{"compound": "zinc-blende BeSe", "space_group": "F-43m", "system": "anion: Se", "method": "DFT-r2SCAN", "hydrolysis reaction energy ΔE for H2Se generation [eV per H₂O]": -1.51}
{"compound": "Mg3CdSe4", "space_group": "P-43m, No. 215", "system": "anion: Se", "method": "r2SCAN+rVV10", "hydrolysis reaction energy ΔE for H2Se generation [eV per H₂O]": -0.40}
{"compound": "Mg4ZnSe5", "space_group": "R3m, No. 160", "system": "anion: Se", "method": "DFT-r2SCAN", "hydrolysis reaction energy ΔE for H2Se generation [eV per H₂O]": -0.43}